Computed values

Q: What does r²SCAN give for Li4Mo5O10 (P-1, No. 2)?
A: The net magnetic moment is 0.00 μB per atom.

Q: What does r²SCAN+rVV10 give for ClF2 (P-1, No. 2)?
A: The formation energy is -0.62 eV per atom.

Q: What does PBE give for LN-type ZnTiO3?
A: The formation energy is -2.35 eV per atom.
When ZnTiO3 (R-3) is measured, the formation enthalpy is -2.681 eV/atom (298 K).

Q: What does r²SCAN give for Ac3CmSb4 (I4/mmm, No. 139)?
A: The volume is 37.6 Å³ per atom.

Q: What does r²SCAN with spin-orbit coupling in second variation give for CaCu5-type YCo5?
A: The orbital moment of the most magnetic atom in r2SCAN is 0.099 μB.

Q: What does LDA give for HfOsP (Pnma, No. 62)?
A: The density is 15.16 g/cm³ and the states at Fermi level is 0.52 per eV per atom.

Task: estimate the an optimally tuned hybrid with spin-orbit coupling result for CsAgH2 (Fd-3m, No. 227).
Answer: computed band gap 4.18 eV

Q: What does r²SCAN give for NaLiSr2As2 (Ibam, No. 72)?
A: The net magnetic moment is 0.00 μB per atom.